Simulation summary

[r2SCAN] intermetallic BaInAu2Zn in I-4m2, No. 119: cell volume per atom = 24.7 Å3/atom
[DD-PBE0] SrPbLaTaO6 in Cm, No. 8: computed band gap = 4.71 eV
[HSE12] intermetallic NbRh2 in Fd-3m, No. 227: computed band gap = 0.00 eV
[HSE06] Sr2SiF8 in C2/m, No. 12: computed smallest direct gap = 8.927 eV